First-principles data

When K5AuBr4 (space group C2/m, monoclinic) (cell parameters taken from K5AuCl4) is calculated with PBEsol (remark: without LO-TO splitting), the highest optical phonon frequency at Γ is 158 cm^-1.
When Mg2Rh (space group P-3m1, trigonal) is calculated with r2SCAN+rVV10, the electronic density of states near the Fermi level (within about 0.2 eV) is 0.421 states/eV per atom.
Experiment gives unstrained BAs (F-43m) a smallest direct gap of 4.12 eV (298 K, ellipsometry). When w-boron monoarsenide (-3% [0001] uniaxial strain) is calculated with CAM-B3LYP, the calculated minimum direct band gap is 5.622 eV.
When YSc2In2N5 (space group C2/m) is calculated with PBEsol (remark: without LO-TO splitting), the highest optical phonon frequency at Γ is 575 cm^-1.
When Ba3NF3 (space group P2_1/m, monoclinic) is calculated with HSE06 (remark: without LO-TO splitting), the highest optical phonon frequency at Γ is 385 cm^-1.
We ran optB88-vdW on D022 niobium trialuminide (-2.4% biaxial strain parallel to (110)) and found that its lowest zone-center optical phonon frequency (negative if imaginary) is 169.1 cm^-1.
When PoCl (space group C2/m) (+0.75% biaxial strain in the (001) plane) is calculated with HSE06+D3(BJ) (remark: without LO-TO splitting), the highest optical phonon frequency at Γ is 267 cm^-1.
We ran r2SCAN+rVV10 on HfZrCoNi (space group Amm2, orthorhombic) and found that its calculated band gap is 0.00 eV.